Calculated properties

Crystal, System, Method, Remark, Peak cross-section of the O K-edge absorption (the only peak) [Mb]
amorphous InGaZnO₄ quenched at 270 K/ps, "O atom (neighbours Ga at 1.87 Å (which has 4 O), Ga at 1.88 Å (4 O), In at 2.13 Å (4 O)), defect-free, quenched sample 1, 1 eV broadening, energy scale calibrated to ZnO's measured peak", r2SCAN with half a core hole, not checked against measurements; a learned potential made the glass, 1.57